Simulation summary

compound  space group  case  functional  electron work function [eV]
VPt2  -  (001) film, about 13 Å thick, with Ni for the outermost Pt  vdW-DF  4.4
TiAs  P63/mmc  (11-20) surface, 5.4 Å film  DFT-PBE  4.3